Simulation summary

Task: estimate the M08-HX result for AuCl3 (P21/c) (+3% shear strain between [001] and [010]).
Answer: strong-absorption onset (α = 10 μm⁻¹) 5.462 eV, reflectivity R(λ = 589 nm) 10.20 %, RI at 589 nm 1.938, optical constant k at λ = 589 nm 0.000, RI at 193 nm 1.673 and optical constant k at λ = 193 nm 0.968

Q: What does MS0 give for orthorhombic WSi₂ (Pnma)?
A: The E_form is -0.1 eV per atom.
As measured, WSi2 (I4/mmm) has a formation enthalpy of -22.2 kcal/mol (298 K).

Task: estimate the r2SCAN+D3(BJ) result for monoclinic C₁₈H₈N₄O₂ (P2₁/c) (at 1 gigapascals).
Answer: lowest ω_opt(Γ) (< 0 if imaginary) 33.47 cm-1

Q: What does DSH give for InGaZnO4 (R3m) (-1.5% biaxial strain in the (11-20) plane)?
A: The calculated electronic band gap is 4.2 eV.
In experiments on unstrained InGaZnO4 (R-3m), the band gap is 3.5 eV (single crystal).